PtNi3Si4 (space group Pm)
functional: GGA-PBE
cell length a: 5.286 Å
b lattice parameter: 3.425 Å
c lattice constant: 5.762 Å
theoretical density: 7.697 g cm⁻³
mean NN distance: 2.322 Å
∠(a, c) of the conventional cell: 90.21 deg

RuNiSi2 (space group P21), ε_biax = +2% in the (001) plane
functional: GGA-PBEsol
cell length a: 4.650 Å
b lattice parameter: 4.695 Å
c lattice constant: 4.482 Å
theoretical density: 7.330 g cm⁻³
mean NN distance: 2.366 Å
min. Ni–1NN distance: 2.332 Å

Tm2SmNi4Ga4 (space group Immm)
functional: GGA-PBE
cell length a: 4.050 Å
b lattice parameter: 6.849 Å
c lattice constant: 13.59 Å

ZrNbN2 (space group P4/mmm), uniaxial strain ε = -3% along [110]
functional: GGA-PBE
cell length a: 3.147 Å
c lattice constant: 4.538 Å
theoretical density: 7.842 g cm⁻³
mean NN distance: 2.186 Å
min. Zr–1NN distance: 2.186 Å
longest Zr bond length in the first coordination shell: 2.269 Å

HfTiN (space group Pmn21), uniaxial strain ε = +1.6% along [010]
functional: r²SCAN
cell length a: 3.130 Å
b lattice parameter: 5.269 Å
c lattice constant: 5.041 Å
theoretical density: 9.602 g cm⁻³
mean NN distance: 2.137 Å
min. N–1NN distance: 2.096 Å

hexagonal CuSe, ε_biax = +0.75% in the (0001) plane
functional: r²SCAN
cell length a: 4.017 Å
c lattice constant: 17.29 Å
theoretical density: 5.877 g cm⁻³
mean NN distance: 2.377 Å
min. Se–1NN distance: 2.319 Å
longest Se bond length in the first coordination shell: 2.472 Å
measured: unstrained CuSe (klockmannite (α), P63/mmc): density 5.99 g/cm³; unstrained CuSe (klockmannite, P63/mmc): a = 3.93, c = 17.22 Å

CoCu (space group C2/m)
functional: GGA-PBE
cell length a: 9.083 Å
b lattice parameter: 2.518 Å
c lattice constant: 4.424 Å
theoretical density: 8.874 g cm⁻³
mean NN distance: 2.443 Å
∠(a, c) of the conventional cell: 115.1 deg

MgCd2PAs (space group P3m1)
functional: GGA-PBEsol
cell length a: 4.216 Å
c lattice constant: 6.804 Å
theoretical density: 5.629 g cm⁻³
mean NN distance: 2.687 Å